Simulation summary

According to DD-PBE0 on HSE06 geometries, C at the O position adjacent to Si at the Hf position in monoclinic HfO2 (P2_1/c) (charge -1, spin 1/2, on the O site with 4 Hf at a mean 2.20 Å, about C1 symmetry, nucleus: Si with 3 O at 1.66 to 1.74 Å and 1 C at 1.85 Å, part of the defect, 1.85 Å from the atom with the most spin) (remark: this charge is never the stable one; the isotropic part lacks core polarization) has an isotropic part of the ²⁹Si hyperfine tensor of 46.4 MHz and an anisotropic HF interaction constant b for ²⁹Si (defined by A∥ = a + 2b) of -1.44 MHz.
At the r²SCAN+rVV10 level, the band of the bend of OH bonded to Si (mixed with the Si-O stretch of OH bonded to Si; the lower in wavenumber of 2 such; one mode per cell) at the reacting site after the step O-H* + SiMe3(OMe) → O-SiMe2(OMe)* + CH4 on Q³ α-cristobalite SiO2(101) surface (4.9 SiOH nm⁻²) (slab model with a cell area of 1.6 nm²) (remark: not checked against measurements; the product may have lower forms) shows an infrared intensity I⊥ (per cell, field perpendicular to the surface plane) of 99 km/mol.